monoclinic ZrO2, La dopant on a Zr site, charge +1, spin 1, about C1 symmetry, nucleus: Zr with 7 O at 2.03 to 2.33 Å, 3.96 Å from the atom with the most spin
functional: DD-PBE0 on HSE06 geometries
remark: a lower, rearranged state exists; the isotropic part is numerically unsure by about 3 MHz; the isotropic part lacks core polarization
⁹¹Zr isotropic hyperfine coupling constant: -4.01 MHz

HfZrO4 (Pc), Al on Zr's site next to a vacancy of O, polar orthorhombic phase, Hf and Zr in alternate (001) planes, charge +2, spin 1/2, on the O site with 2 Hf and 2 Zr at a mean 2.19 Å, about C1 symmetry, nucleus: Zr with 7 O at 2.04 to 2.51 Å, 2.51 Å from the atom with the most spin
functional: HSE06
remark: the isotropic part is numerically unsure by about 3 MHz; the isotropic part lacks core polarization
⁹¹Zr isotropic hyperfine coupling constant: 4.72 MHz